Simulation summary

formula, space group, case, theory, remark, result, lab value
SnPb3Se4, Pm-3m, -, LDA, -, formation energy per atom -0.47 eV atom⁻¹, -
Li2NbBiO6, R-3, "substitutional tin on the bismuth site (SnBi), substitution level 1/4", PBE, -, M_tot per cell 0.946 μ_B; highest spin magnetic moment among all atomic sites 0.064 μ_B, -
MoSeTe, P63mc, "freestanding sheet, 1-layer", LDA, doubtful, VBM depth below vacuum 5.00 eV, -
PtPd2NiSi4, Pm, "neutral palladium-on-platinum antisite (PdPt) (site 1 of 2), supercell size: 32 atoms", PBEsol, -, average outward movement of the atoms coordinating the defect site -0.006 angstrom; displacement d_max of the most displaced host atom 0.022 angstrom, -
Si4GeSn3, P2, "neutral Si vacancy (site 2 of 3), 32-atom cell", PBEsol, -, N(E) within ~0.4 eV of E_F 0.225 states/eV per atom, -
AlGaO3, R3c, -, PBE+D4, doubtful: it includes the strain energy of another functional's geometry, formation energy per atom -2.53 eV atom⁻¹, -
zirconium ditelluride, P-3m1, "neutral zirconium self-interstitial (Zr(i)), biaxially strained by -0.75% in the (0001) plane, supercell of 27 atoms, zirconium-rich", PET-MAD-S 1.6 (machine-learned potential), doubtful: it includes the strain energy of another functional's geometry, defect formation enthalpy ΔH_f -0.70 eV, -
AsP, C2, "freestanding sheet, 3 monolayers", r2SCAN+D3(BJ), -, electron affinity χ 4.26 eV, -
Ti2TaVSi4, Pmm2, -, PBE, -, theoretical E_g 0.00 eV, -
W3S5Te, Cm, "freestanding sheet, 2 monolayers", PBE+D3(BJ), doubtful, VBM depth below vacuum 4.38 eV, -
Ti4SiPd, P-6m2, "(11-20) surface plane, d_slab = 9.0 Å", PBE, -, vacuum work function 4.09 eV, -
fluorite-type cobalt disilicide, Fm-3m, "(111) surface plane, d_slab = 9.2 Å", PBEsol, -, vacuum work function 5.22 eV, CoSi2 (Fm-3m): work function = 4.4 eV